Computed values

a free-standing (111) film of 5 cation layers cut from polar orthorhombic (Pca21) Hf0.5Zr0.5O2, polar axis c, Hf and Zr in alternate planes, with 1 HCl taken up on each face per 45 Å² cell; r²SCAN on r²SCAN+rVV10 geometries (remark: not checked against measurements; includes the effect of the field from its faces' net charge); slab energy in excess of the bulk crystal and free HCl at 0 K, divided by the total area of both surfaces: 0.772 J/m^2; E − E_ref (ref.: bulk monoclinic P21/c with isolated HCl at 0 K): 273.4 meV per cation; binding energy per adsorbed HCl relative to the pristine film (negative for favorable binding): -1.817 eV
unsupported 8-cation-layer ZrO2 (001) slab cleaved from the centrosymmetric orthorhombic Pbcn phase, Miller indices referred to a 5.0 × 5.6 × 5.2 Å cell, clean surface; r²SCAN+rVV10 (remark: not checked against measurements; the Pbcn crystal isn't quite a minimum; the film left that phase as it relaxed, and what it became depends on the search); slab energy in excess of the bulk crystal divided by the total area of both surfaces: 1.657 J/m^2; E_rel (reference: bulk monoclinic P21/c): 507.5 meV per cation; magnitude of the vacuum-level offset between the two faces: 0.00 eV
slab model of the orthorhombic Pca21 HfO2 (001) surface (free-standing, 6 cation layers), polar axis along c, NH substituted for O, 1 per face per 26 Å² cell, face polarity as cut; HSE06 on r²SCAN+rVV10 geometries (remark: not checked against measurements; the film left that phase as it relaxed, and what it became depends on the search); excess energy normalised to surface area, averaged over both sides, taking the crystal and free NH3 and H2O at 0 K as zero: 2.017 J/m^2; formation energy relative to bulk monoclinic P21/c and gas-phase NH3 and H2O at 0 K: 622.2 meV per cation